First-principles data

Calculations on an Al-for-Co substitution in β-GaCo (1 in 16) with N12 yield a density of states within about 0.4 eV of the Fermi level of 0.551 states/eV per atom, a spin polarisation near the Fermi level of 12.06 %, a net spin moment of the cell of 4.284 μB and a largest spin moment on one atom of 0.407 μB. With DFT-LDA, we obtain for a neutral Se vacancy in CuAl2Se4 in P-42m (28-atom cell) a density of states within about 0.4 eV of the Fermi level of 0.409 states/eV per atom.